## GaN, P-F pair (P_{N}–F_{i}), net magnetization 0 μB (q = +3), 1 μB (q = +2), metastable geometry for q = +2
DD-r2SCAN results
remark: it has rearranged away from the named sites; one charge is never the lowest (negative U)
(+3/+2) defect level above the top of the valence band: 2.58 eV
(+3/+2) defect level below the bottom of the conduction band: 1.11 eV

## hydroxylated m-HfO2(-111) (2.3 terminal OH and 2.3 μ-OH per nm²), band of the umbrella of CH3 bonded to C (2 modes per cell) at the reacting site after the step O-H* + AlEt3 → O-AlEt2* + C2H6, cell area 1.3 nm²
rev-vdW-DF2 results
remark: such values missed their lab check in r2SCAN+rVV10; the product may have lower forms
intensity-weighted mean harmonic frequency: 1343 cm⁻¹

## Aurivillius-phase SrBi2Ta2O9 (space group Cmc2_1, #36), Pd interstitial (Pd_{i})
HSE06 results
remark: a lower state may be missing; this method missed its lab check on levels
ZPL position for hole capture by a center of charge +1: 2.38 eV
structural relaxation energy after a defect of charge +1 captures a hole: 1.45 eV
average vibrational quantum for hole capture by a center of charge +1: 48 meV
lower bound on the Huang–Rhys factor S for hole capture in charge state +1: 30.4
ΔEb (classical, nonradiative hole capture, q = +1): 0.15 eV
peak photon energy emitted if hole capture by the +1 charge state is radiative: 0.93 eV

## non-crystalline Ga-Zn oxide of metal composition Ga:Zn = 2:1, O atom (bonded to 3 Ga; 2.75 Å from the defect) at an O vacancy (charge +2; the missing O was bonded to 2 Ga and 1 Zn; nearest metals Ga at 2.3 Å, Ga at 2.5 Å, Ga at 2.6 Å, Zn at 3.1 Å and Ga at 3.4 Å)
LAK on r2SCAN geometries results
remark: such values missed their lab check; a learned potential made the glass
¹⁷O quadrupole coupling C_Q (eQV_zz/h): 5.44 MHz

## Ni5Al3 (space group Cmmm), O at a vacancy of Ni near Ni on Al's site, replacing one 4j Al atom, with the a axis shorter than b
r2SCAN + defect scattering theory results
remark: not checked against measurements; probably only metastable against splitting into two defects
isotropic average of the dilute-limit defect resistivity per at.%: 41.4 μΩ cm per at.%
a-axis residual resistivity per atomic percent in the dilute limit: 31.5 μΩ cm per at.%
residual resistivity increase per at.% of defects along [010], dilute limit: 61.5 μΩ cm per at.%
out-of-plane (c-axis) residual resistivity per at.%, dilute limit: 31.1 μΩ cm per at.%

## H interstitial near the amorphous HfO2/amorphous SiO2 interface, host a-HfO2, depth from interface 1: 0.1 Å, bonded neighbors: 1 O at q = +1, 1 Si at q = -1
TASK results
remark: one site in one model; shallow levels aren't counted; includes a wider rearrangement of the stack
lowest-formation-energy charge state with the Fermi level at the valence band edge of amorphous HfO2: 1 e
equilibrium charge state at EF = EC in a-HfO2: -1 e

## orthorhombic antipolar Hf0.25Zr0.75O2 (space group No. 61, Pbca) containing strontium on 6.25% of its cation sites and charge-balancing oxygen vacancies on 3.12% of its O sites, cell and ions relaxed to zero stress, single Zr23Hf7Sr2O62 SQS cell
PBEsol results
remark: not checked against measurements
energy referenced to the polar Pca21 structure: -17.6 meV per formula unit

## Al(CH3)3 adsorbed on CH3-precovered Mo(321) with 7.2 CH3 per nm², surface cell area 1.11 nm²
rev-vdW-DF2 results
remark: this method missed its lab check on clean surfaces; it may split as it lands; an adsorbed state may be short-lived; the search may have missed a lower arrangement of the layer; it binds differently on the clean surface
adsorption energy penalty vs. the clean surface (positive = weaker binding): 1.85 eV

## fluorinated monoclinic ZrO2(-111) surface at a F coverage of 18.0 nm⁻², reaction Zr* + 4 F* + 3 CH4(g) → Zr vacancy + ZrF(CH3)3(g) + 3 HF(g) at a top Zr atom (originally bonded to 6 F; already out on the surface, 6.4 Å from its lattice site), restructured surface, 1.33 nm² supercell
HSE06-D3(BJ)//r2SCAN+rVV10 results
remark: r2SCAN+rVV10 missed its lab check on which materials etch; the last uptake includes an O atom's return to its site; the surface has many rebuilt forms, and lower ones may exist; the surface is metastable, as it has a lower form
energy of the overall reaction per atom removed: 9.52 eV

## the reaction Ti(CH3)Cp2* → Ti(CH3)(Cp)* + (Cp)* on Si/Ti-terminated C54-TiSi2(131) (axes a < b < c)
harmonic transition-state theory on rev-vdW-DF2 results
remark: this method missed its lab check on barriers; an adsorbate's ring lies on the surface, and has nearly left its metal
lg(k_fwd/s⁻¹) at 200 °C: 11.1
lg(k_fwd/s⁻¹) at 300 °C: 11.5
lg(k_fwd/s⁻¹) at 400 °C: 11.7

## h-BN (space group P6_3/mmc, #194), H interstitial (H_{i}), total magnetic moment 1 μB for q = 0 and 0 μB for q = -1
r2SCAN + one-dimensional multiphonon theory with HSE06 coupling results
remark: one charge is never the lowest (negative U); such values missed their lab check badly, and real capture can be far faster
electron-capture cross section of the 0 charge state at 300 K, direct multiphonon process: 9.4e-20 cm²

## free-standing 6-cation-layer (01-11) slab of hexagonal P-3m1 La2O3, hkl for a 3.9 × 3.9 × 6.1 Å cell, 2×1 in-plane cell, +3 NH3 per face per 55 Å²
r2SCAN+rVV10 results
remark: not checked against measurements
average Bader charge of surface O_3c: -1.35 e
⟨dM–O⟩ for surface μ_4-O: 2.45 Å
average Bader charge of surface O_4c: -1.37 e
⟨dM–O⟩ for surface μ_5-O: 2.63 Å
average Bader charge of surface O_5c: -1.40 e
average bond length d_avg between surface OH and its 3 coordinating cations: 2.60 Å

## h-BN-like Al0.75Sc0.25N with 6.25% Zr and 2.08% compensating vacancies on the cation sublattice, constrained to be planar, +1% biaxial strain relative to the wurtzite phase's (0001) plane, one Al32Sc12Zr3N48 SQS cell
HSE06 on r2SCAN+rVV10 geometries results
remark: not checked against measurements
valence band offset (this phase's VBM minus the wurtzite film's, aligned on the anions): 0.66 eV
conduction band offset (this phase's CBM minus the wurtzite film's, aligned on the anions): -0.24 eV

## oxidative attack of aqueous HO2⁻ on the Si–Ge bond of the Si(GeH3)(OH)2–GeH3 cluster model of SiGe, stepwise oxidative pathway, 1 M etchant, 2 added explicit waters
ωB97M-V/C-PCM//B3LYP-D4 results
remark: this method missed its lab check; the change with temperature is unreliable; rough, as its top isn't a saddle; ωB97M-V's barriers for Ge and SiGe are far above those from measured etch rates
common logarithm of the transition-state theory (TST) rate per bond per second in 1 molar etchant at 80 °C: 6.6

## substitutional Si on the C site near the Al2O3/4H-SiC(0001) interface, 3.2 Å into the 4H-SiC from interface 2, the C face, (000-1), of 4H-SiC against Al2O3, at a site bonded to 4 Si, Fermi level at the VBM of 4H-SiC, against Si and graphite
HISS results
remark: one site in one model; not checked against measurements
defect formation energy in charge state +2: 3.17 eV
defect formation energy in charge state +1: 3.01 eV
defect formation energy in charge state 0: 3.50 eV
defect formation energy in charge state -1: 6.92 eV
defect formation energy in charge state -2: 9.12 eV

## amorphous Ga-Zn oxide (Ga:Zn = 1:1), Ga atom (bonded to 4 O; 3.58 Å from the defect) at an O vacancy holding one H (charge +1; as H on metal; the missing O was bonded to 2 Ga and 1 Zn; nearest metals Zn at 1.9 Å, Ga at 2.0 Å, Ga at 3.1 Å, Zn at 3.3 Å and Zn at 3.5 Å)
r2SCAN results
remark: such values missed their lab check; a learned potential made the glass
⁷¹Ga quadrupolar coupling constant C_Q: 18.8 MHz
asymmetry parameter of the nuclear quadrupole interaction: 0.66

## monoclinic ZrO2, C-C pair (C_{O}–C_{O}), charge -1, spin 1/2, on the O site with 4 Zr at a mean 2.21 Å and the O site with 3 Zr at a mean 2.09 Å, about C1 symmetry, nucleus: Zr with 5 O at 2.04 to 2.51 Å and 2 C at 2.14 to 2.18 Å, 2.18 Å from the atom with the most spin
HSE06 results
remark: hardly checked against measurements for such a metal; this charge is never the stable one; much of the isotropic part may be the PAW potential's error; the isotropic part is numerically unsure by about 3 MHz; the orbital term is left out, and may be large; the isotropic part lacks core polarization
zirconium-91 principal hyperfine coupling (smallest in magnitude): 8.48 MHz
⁹¹Zr hyperfine interaction tensor eigenvalue of second-largest magnitude: 8.52 MHz
zirconium-91 principal hyperfine coupling (largest in magnitude): 10.6 MHz

## N vacancy near the SiO2/Al0.25Ga0.75N interface, polar faces of Al0.25Ga0.75N, 5.8 Å into the Al0.25Ga0.75N from interface 2 (N-face (000-1) Al0.25Ga0.75N against SiO2), site bonded to 2 Al + 2 Ga
HSE06 results
remark: one site in one model
net spin magnetic moment in charge state -1: 0.00 μB
d_min(Al-Ga) across the vacancy, q = -1: 2.71 Å

## WO3 (amorphous), one H2 molecule
transition-state theory on r2SCAN+rVV10 results
remark: not checked against measurements; a learned potential made the glass; its cells are open ones, with large voids; may be far too high, as there is hardly a barrier; uncertain by an order of magnitude or more; a real film may be far more permeable; in some cells a lower path may be missing, or the top is approximate, as no saddle converged
log10 P (P in mol m⁻¹ s⁻¹ Pa⁻¹, dilute gas, 25 °C, median of 3 cells): -11.2
log10 P (P in mol m⁻¹ s⁻¹ Pa⁻¹, dilute gas, 200 °C, median of 3 cells): -11.2
log10 P (P in mol m⁻¹ s⁻¹ Pa⁻¹, dilute gas, 400 °C, median of 3 cells): -11.1

## gas-phase protolysis Rh(cod)Cp + HBr → Rh(cod)Br + CpH, cod: 1,5-cyclooctadiene
PW6B95-D3(BJ)//ωB97X-D3(BJ) results
remark: the same calculation in ωB97M-V missed its lab check on transition metals' reaction enthalpies
ΔH_rxn at 298 K: 57.0 kJ/mol

## MFM capacitor at V = 0 (film: Pca21 Hf0.5Zr0.5O2 (001), both electrodes: TaN (111) with Ta termination), 8 cation layers, ordered alloy, rock-salt TaN pseudomorphic to the film, abrupt, single domain, P = 0 for cubic fluorite, 1/2 O vacancy per outermost top-interface cation, P pointing away from the top interface
RPBE on r2SCAN+rVV10 geometries results
remark: not checked against measurements; an electrode reconstructed; an electrode reconstructed in the reference capacitor
Φn(top interface) − Φn(stoichiometric top interface): 0.24 eV

## Ge vacancy near the interface between SiO2 and relaxed Si0.25Ge0.75(001), z = 3.3 Å into Si0.25Ge0.75, with z = 0 at interface 2, site surrounded by 3 Ge and 1 Si nearest neighbours
HSE06 results
remark: one site in one model; the defect moves or rebonds away from this site; a nearby site is lower; a lower state of another sort isn't counted; its rebonding leaves an atom further out short of a bond; not converged with the cell's size; this method missed its lab check; includes rebonding
configuration coordinate displacement ΔQ for the -2/-4 transition: 22.2 amu^½ Å

## Br/Al(110) at a coverage of 17.8 atoms/nm², recoil ejection of Br from the surface, kick along the outward normal to the Br atom, which has 1 Br-Al bond to the surface and is outermost, 0.90 nm² cell at 0 K, one trajectory after a recoil of 5.424 eV, the departing fragment being the kicked atoms with any ligands that hung on them, less any that have broken away
r2SCAN molecular dynamics results
peak binding force on the escaping fragment: 2.17 eV/Å
rise of the departing fragment at the peak restoring force: 1.52 Å

## Ru(0001) with no preadsorbed species, band of the C-C stretch of CH bonded to two C and Ru (mixed with the bend of CH bonded to two C and Ru; the 3rd highest in wavenumber of 3 such; one mode per cell) at the reacting site before the step C5H5* → C5H4* + H* (earlier: Cp is adsorbed alone), cell area 1.0 nm²
PBEsol results
remark: such values missed their lab check in r2SCAN+rVV10
band position (harmonic approximation): 918 cm⁻¹